We ran HSEsol on a neutral N interstitial in ZrBi (space group P213) (32-atom supercell) and found that its density of states within about 0.4 eV of the Fermi level is 0.376 states/eV per atom.
We ran DD-r2SCANH on a neutral O vacancy (site 3 of 3) in Ni2P2O7 (space group C2/m) (33-atom cell) (remark: not the ground state) and found that its theoretical widest gap near the Fermi level is 4.800 eV, its theoretical gap between filled and empty levels is 4.800 eV, its net spin moment of the cell is 12 μB and its largest spin moment on one atom is 1.816 μB.
When a Ge atom occupying an Al lattice site (8-fold site) in Ca3Ag2Al9 (space group C2/m) (on 1 of 18 sublattice sites) is calculated with DFT-r2SCAN, the lattice constant a is 13.45 Å, the lattice constant b is 10.09 Å, the lattice constant c is 4.409 Å, the mean distance from the doped site to its 8 nearest neighbours is 2.951 Å and the change in volume per atom is 0.898 %.
We ran PBEsol+DMFT on the (100) TiNb2Ge2 surface (space group P4/mbm) (6.7 Å thick film) and found that its largest lasting moment of a d shell in the paramagnet is 0.281 μB, its largest instantaneous moment of a d shell is 1.815 μB and its mass enhancement of the quasiparticles is 1.177.